Calculated properties

According to transition-state theory on HSE06-D3(BJ)//r²SCAN+rVV10, the etch step (*Si)SiHCl2 + HCl(g) → *SiH + SiHCl3(g) (HCl breaking the last Si-Si back bond) on H/Si(111) at a coverage of one H on every top-layer Si atom (1.15 nm² cell) (remark: r2SCAN+rVV10 missed its lab check on barriers) has a log₁₀ of the barrier-crossing rate (s⁻¹ per free site) from the gas phase at 25 °C and 1 Torr of -21.1, a log₁₀ of the barrier-crossing rate (s⁻¹ per free site) from the gas phase at 250 °C and 1 Torr of -11.0, a log₁₀ of the barrier-crossing rate (s⁻¹ per free site) from the gas phase at 600 °C and 1 Torr of -5.4, a log10 of the rate constant in s⁻¹ for passage from the adsorbed state through the TS at 25 °C of -15.8 and a log10 of the rate constant in s⁻¹ for passage from the adsorbed state through the TS at 250 °C of -4.2.